Calculated properties

With PBEsol, we obtain for NiAgCu$_{5}$ in I4mm a ΔE$_{f}$ of 0.06 eV atom⁻¹. With PET-OMat-S (machine-learned potential), we obtain for NaBeP in P4/nmm a ΔE$_{f}$ of -0.46 eV atom⁻¹.